| Crystal | System | Functional | Remark | Solute-induced increase in specific grain boundary resistance [fΩ m²] | Resistance-area product [fΩ m²] | Average probability of electron reflection [%] | Area-normalized Landauer conductance [×10¹⁵ S/m²] |
|---|---|---|---|---|---|---|---|
| Mn at the Σ27 (115)[1-10] symmetric tilt grain boundary in fcc Cu | replacing Cu, 3.01 solute atoms per nm² | r2SCAN + Landauer transport | this method missed its lab check on pure metals' clean boundaries; may depend on the cell's size; what a magnetic solute adds depends strongly on the functional; may not be converged; the boundary changed form in its last relaxation | 0.077 | 0.199 | 18.3 | 0.9224 |
| P at the Σ3 symmetric tilt GB (coherent twin, plane (112), axis [1-10]) in bcc Mo | replacing Mo, 8.22 solute atoms per nm² | r2SCAN + Landauer transport | this method missed its lab check on pure metals' clean boundaries; the solute changed the boundary's structure; may not be converged | 0.466 | 1.13 | 57.4 | 0.5098 |
| Ni at the symmetric tilt GB in hcp Ru with boundary plane (10-12) and tilt axis [1-210] | replacing Ru, 5.84 solute atoms per nm² | LAK + Landauer transport | the same calculation in r2SCAN missed its lab check on pure metals' clean boundaries; may not be converged | -0.091 | 0.459 | 44.5 | 0.9701 |